Formula, Space group, System, Theory, Remark, Result, experiment
alpha-quartz silica, P3₂21, "Si-site Na, 16.7% Na", TM, doubtful: the cell's symmetry or starting geometry may have kept it from a lower structure, net spin moment of the cell 2.999 μB; largest spin moment on one atom 0.608 μB, -
trigonal GST-147, -, -, DFT-LDA, -, theoretical widest gap near the Fermi level 0.262 eV; theoretical gap between filled and empty levels 0.262 eV, "GeSb4Te7 (amorphous): optical gap = 0.5 eV (film, optical transmission)"
NiAs-type cobalt monoantimonide(112̄0), P6₃/mmc, 3.8 Å film, HSE, doubtful: it includes the strain energy of another functional's geometry, surface energy 0.59 J/m², -
BaSrCd2Hg2, Imm2, -, HSE, -, theoretical band gap 0.00 eV, -
La2Rh2In3, C2/m, "(100) surface, 9.4 Å film", GGA-PBEsol, -, theoretical band gap 0.00 eV, -
BaPt₂AsSb(010), P2₁/m, 9.3 Å film, MACE-MPA-0 (machine-learned potential), -, surface energy 0.61 J/m², -
Ge5S2SeTe2, Cm, -, MACE-MPA-0 (machine-learned potential), -, shear modulus (Hill average) 15.53 GPa; Young's modulus (Hill average) 40.30 GPa; Poisson's ratio (Hill average) 0.297; longitudinal speed of sound in a polycrystal 3.266 km/s; transverse speed of sound in a polycrystal 1.755 km/s; elastic Debye temperature 199.3 K, -
Ca₂CdCuO₄, Cmmm, -, GGA-PBEsol, -, volume 12.7 Å³ per atom, -
Zr₂NiAl₈, P4/mmm, -, r²SCAN, -, lattice constant a 4.102 Å; lattice constant c 10.75 Å, -
Sc4CSe3, Cmmm, "neutral Sc vacancy (12-fold site), 32-atom cell, from the pure elements", OFR2, doubtful: it includes the strain energy of another functional's geometry, formation energy 1.96 eV, -
AuCu₅Zn₂, Pbam, "Au-site Ni, 1 in 4", r²SCAN, -, lattice constant a 5.248 Å; lattice constant b 10.44 Å; lattice constant c 3.651 Å; mean distance from the doped site to its 12 nearest neighbours 2.567 Å; change in volume per atom -1.943 %, -
TaIrZn₂, I4̄m2, "neutral Ta on the Ir site, 32-atom cell", HSE, -, theoretical gap between filled and empty levels 0.000 eV, -
AgAl(001), Fd3̄m, 10.0 Å film, DFT-LDA, doubtful, density of states within about 0.2 eV of the Fermi level 0.385 states/eV per atom, -
Ga6Te5Se, Cm, -, r2SCAN+D3(BJ), -, hole mass (harmonic mean over directions) 0.381 m_e, -
Cu9ZnGa2, P4/mmm, -, HSE, -, density of states within about 0.4 eV of the Fermi level 0.213 states/eV per atom, -
Hf₃TiSe₄Te₄, P3m1, -, HSE06+D3(BJ), -, density of states within about 0.4 eV of the Fermi level 0.212 states/eV per atom, -
cubic zirconium carbide, -, "Zr-site Mn, 1 in 16", OFR2, -, substitution energy 3.71 eV, -
skutterudite LaPt₄Ge₁₂, -, "neutral Ge on the Pt site, 34-atom cell", r²SCAN, -, density of states within about 0.4 eV of the Fermi level 0.381 states/eV per atom, -
LaScAl2, P4/mmm, "(110) surface, 10.0 Å film", DFT-LDA, -, density of states within about 0.2 eV of the Fermi level 0.731 states/eV per atom, -
Ta2Mo5C3N4, P-6m2, "P substituting for C (next to 3 Mo and 3 Ta), 16.7% P", r²SCAN, -, density of states within about 0.4 eV of the Fermi level 0.429 states/eV per atom, -
Mg₄PdAu₂, -, "slab cut parallel to the (0001) plane, about 15 Å thick (on the ordered crystal's own axes), with Ag for the outermost Mg", HSE, -, theoretical band gap 0.00 eV, -
AgS₂(001), Pa3̄, 15.3 Å film, PET-OMAD-S (machine-learned potential), -, surface energy 0.22 J/m², -
Na2CdSTe, P3m1, -, DFT-LDA, -, mean electron effective mass 0.11 electron masses, -
Cu2Ag7, P-31m, -, MACE-MPA-0 (machine-learned potential), -, volume 16.8 Å³ per atom, -
IrPd₅(112̄0), P6̄m2, 4.1 Å film, HSE, -, theoretical band gap 0.00 eV, -
IrCo2Ni, P-6m2, "(11-20) surface, 5.2 Å film", r²SCAN, -, net magnetic moment 1.42 μB per atom, -
RuRh₄(001), I4/m, 5.7 Å film, SevenNet-0 (machine-learned potential), -, surface energy 2.02 J/m², -
CuCdHgAlSe4, I-4, -, TM, -, formation energy -0.43 eV per atom, -
Ga3BP4, Amm2, -, r²SCAN, -, mean distance from B to its 4 nearest neighbours 2.097 Å, -
Nb₂MoRu, Fm3̄m, "neutral interstitial N atom, 32-atom cell", r²SCAN, -, density of states within about 0.4 eV of the Fermi level 0.458 states/eV per atom, -
Ba2SrPb2Nb4O15, P3m1, -, r²SCAN, -, hole mass (harmonic mean over directions) 1.765 m_e, -
YZrBi, I4/mmm, "(100) surface, 4.3 Å film", HSE03+SOC, doubtful: it includes the strain energy of another functional's geometry, surface energy 1.27 J/m², -